According to DFT (LDA), PbSnO2 (P4mm) (+1.2% biaxial strain in the (001) plane) has a strain-induced change in total energy of 2.363 meV per atom and a direction-averaged in-plane stress σip (positive for tension) of 1.882 GPa.
According to DFT-PBEsol, MgAgCu (Imma, no. 74) (+1% uniaxial strain along [010]) has a d_max from Ag to its first coordination shell of 3.071 angstrom and an avg. transverse strain εT of -0.369 %.
According to DFT-PBE, H2CdTiO4 (Pm, no. 6) has a harmonic average of the effective mass of holes over crystal directions of 1.091 m_0.
At the MACE-MPA-0 (machine-learned potential) level, TiHf2C2N (P3m1, no. 156) (remark: without LO-TO splitting) shows a highest optical phonon frequency at Γ of 609 1/cm.